We ran r2SCAN meta-GGA on an O atom (bonded to 2 In and 2 Zn; 3.42 Å from the defect) at an O vacancy holding one H (charge +1; as H on metal; the missing O was bonded to 1 In, 1 Ga and 2 Zn; nearest metals Ga at 1.8 Å, Zn at 2.0 Å, In at 2.5 Å, Zn at 2.6 Å and Ga at 3.2 Å) in amorphous In-Ga-Zn-O (In:Ga:Zn = 1:1:4) (remark: not checked against measurements; a learned potential made the glass; without the cell's charged background, about 0.2 eV higher per unit of positive charge; with the core hole its sign may differ) and found that its initial-state ΔBE(O 1s) vs. the O mean in the defect-free film is 0.21 eV and its initial-state O 1s core-level binding energy shift relative to the same atom in the defect-free structure is 0.19 eV. When a Ga atom (neighbours O at 1.87, 1.88, 1.93, 1.94 and 2.11 Å; nearest metal Ga at 2.85 Å; 3.89 Å from the defect) at an O vacancy holding one H (charge 0; as H on metal; the missing O was bonded to 3 Ga; nearest metals Ga at 1.6 Å, Ga at 1.8 Å, Ga at 2.3 Å, Ga at 3.3 Å and Ga at 3.7 Å) in amorphous Ga2O3 is calculated with LAK on r2SCAN geometries (remark: not checked against measurements; a learned potential made the glass; the isotropic part lacks core polarization; this form is never the stable one in HSE06), the ⁶⁹Ga isotropic HFC constant is 50.3 MHz, the ⁶⁹Ga hyperfine tensor eigenvalue closest to zero is 48.4 MHz, the gallium-69 principal hyperfine parameter A of intermediate magnitude is 48.7 MHz and the principal value of A(⁶⁹Ga) with the largest magnitude is 53.9 MHz. When a surface O atom (bonded to 2 Zn, and to In of the adsorbate; 0.1 Å above the adsorbate-free surface's top heavy atom) beside the adsorbed product of the step O-InMe(dmp)* + H2O → O-In(OH)(dmp)* + CH4 (earlier: InMe2(dmp) binds at O-H and loses Me as CH4; dmp = 3-dimethylaminopropyl) on hydroxylated wurtzite ZnO(0001), with 5.6 bridging OH per nm² (coverage 0.92 per nm²) is calculated with r2SCAN on r2SCAN+rVV10 geometries (remark: the slab has an unscreened polarization field; the product may have lower forms), the ground-state partial charge on O from Bader analysis is -1.24 e and the final-state partial charge on O from Bader analysis, including the charge of the core hole is -0.79 e. We ran LAK on r2SCAN geometries on an O atom (bonded to 1 Ga and 3 Zn; 2.62 Å from the defect) at an O vacancy holding one H (charge +1; as H on metal; the missing O was bonded to 1 Ga and 3 Zn; nearest metals Zn at 1.7 Å, Zn at 2.0 Å, Ga at 2.1 Å, Zn at 2.9 Å and Ga at 3.4 Å) in amorphous Ga-Zn oxide (Ga:Zn = 1:1) (remark: such values missed their lab check; a learned potential made the glass; the sign means little, as η is near 1) and found that its C_Q (e²qQ/h) of ¹⁷O is -2.31 MHz. We ran ωB97M-V//ωB97X-D3(BJ) on the reactant complex of the gas-phase ligand exchange PtH(CH3)(cod) + AlH3 → PtH2(cod) + AlH2(CH3) (singlet; cod: 1,5-cyclooctadiene) (remark: not checked against measurements) and found that its relative enthalpy at 298 K (vs. separated reactants) is -103.8 kJ/mol. We ran rev-vdW-DF2 on the elementary step Ir(MeNC(Me)NMe)(CO)₂* → Ir(CH₃NC(CH₃)NCH₂)(CO)₂* + H* on a CO-precovered (5.6 nm⁻²) Ir(111) slab (1.61 nm² cell, Me-amd: N,N'-dimethylacetamidinate) (remark: this method missed its lab check on clean surfaces' barriers; any barrier to entering the layer is left out) and found that its transition-state energy referenced to the vapor-phase reactant is -1.69 eV. We ran HSE06 hybrid DFT on an As dangling bond (backed by two Ga) with added F near the interface of Al2O3 on As-terminated GaAs(001) (interface 1 (Al₂O₃ on the upper As-terminated GaAs(001) face), 0.7 Å into the GaAs) (remark: one site in one model; the site was built around H, so may be tight; a lower structure may be missing; the passivant doesn't stay bonded at the defect; the defect moves or rebonds away from this site; not checked against measurements) and found that its energy released on binding a free F atom, with the defect in charge state 0 both before and after is 5.84 eV, its binding energy (BE) relative to gas-phase atomic F (E_F − E_VBM = 0 in GaAs, positive means bound) is 4.79 eV, its F binding energy E_b (free-atom reference, positive if bound, E_F at GaAs midgap) is 5.41 eV and its energy released on binding a free F atom with the Fermi level at the bottom of the GaAs conduction band is 5.26 eV. When diffusion of the Si vacancy along the coincidence interface of C54 TiSi2(001) with Ta-terminated WC-type TaN(0001) (TaN strained -1.2% and -1.8% to fit a 7:19 ratio of surface cells at 4.2° rotation, in the setting with a shortest and c longest) is calculated with r2SCAN meta-GGA (remark: this method missed its lab check; an idealized interface; the host has moments that may be an artifact), the [110] migration barrier is 0.84 eV, the in-plane diffusion barrier ⊥ [110] is 0.84 eV, the excess migration barrier over bulk for the easiest direction is 0.45 eV and the migration barrier in the easiest direction minus the bulk's, plus the segregation energy is -1.11 eV. We ran LAK on r2SCAN geometries on a Ga atom (bonded to 4 O; 3.30 Å from the defect) at interstitial H (charge +1; as a hydroxyl; nearest metals Zn at 2.4 Å, Ga at 2.5 Å, Ga at 2.5 Å, In at 2.7 Å and In at 2.8 Å) in amorphous In-Ga-Zn-O (In:Ga:Zn = 1:4:1) (remark: such values missed their lab check; a learned potential made the glass) and found that its nuclear quadrupole coupling constant C_Q of ⁷¹Ga is -12.7 MHz. We ran r2SCAN meta-GGA on an Ni atom inserted into amorphous Ta₃N₅ (charge q = 0, average of all cells) (remark: a learned potential made the glass; charge or spin leaves the guest in some cells; an electronic state is unsure) and found that its Ni Bader charge, initial configuration of migration is 0.57 e, its net magnetic moment (spin) before the hop is 0.0 Bohr magnetons, its shortest interatomic distance to Ni in the initial state of migration is 1.94 Å and its E_strain of the glass (initial state of migration) is 0.95 eV. When the transition state of the gas-phase ligand exchange Ir(Me-amd)(CO)2 + Si2H6 → IrH(CO)2 + CH3NC(CH3)N(CH3)SiH2SiH3 (singlet path, step 1 of 2; Me-amd: N,N'-dimethylacetamidinate) is calculated with ωB97X-D3(BJ), the imaginary frequency ν‡ (absolute value) is 170 cm^-1, the length of the extra iridium-silicon bond connecting the two reaction partners is 2.77 Å, the Mayer bond index of the additional Ir–Si bond joining the two reactants is 0.23 and the net charge of the first reactant fragment from Hirshfeld population analysis is 0.05 e. When the reaction MoI2* → MoI* + I* on Mo/Si-terminated tetragonal MoSi2(110) is calculated with harmonic transition-state theory on rev-vdW-DF2 (remark: this method missed its lab check on barriers; the saddle has no imaginary mode on a rigid slab), the log10 k_f(200 °C) in s⁻¹ is 4.4, the log10 k_f(300 °C) in s⁻¹ is 5.9, the log10 k_f(400 °C) in s⁻¹ is 6.9 and the 300 °C reverse rate constant per site at unit coverages, log10(k/s⁻¹) is 11.5.